First-principles data

- ilmenite-type ZnGeO<sub>3</sub> (space group R-3, rhombohedral): PBEsol+D3(BJ) calculated band gap 2.34 eV
- CdZnS2 (space group P3m1), +2% uniaxial strain along [0001], other dimensions held: PBEsol calculated band gap 1.20 eV
- wurtzite GaAs (space group P63mc), +0.75% biaxial strain in the (0001) plane: HSE06 calculated band gap 1.22 eV; vs experiment: unstrained GaAs (sphalerite, F-43m): band gap 1.43 eV (at Γ)
- monoclinic Cd<sub>2</sub>SeTe (space group Cm, monoclinic), +2% isotropic strain within the (001) plane: PBEsol+D3(BJ) calculated band gap 0.32 eV